{"compound": "tetragonal Mg4CuIn3", "space_group": "No. 123", "system": "(103)-oriented surface", "method": "DFT (r2SCAN)", "workfunction [eV]": 3.86}
{"compound": "monoclinic Pt5B2", "space_group": "No. 15", "system": "(311)-oriented surface", "method": "DFT (r2SCAN)", "workfunction [eV]": 5.57}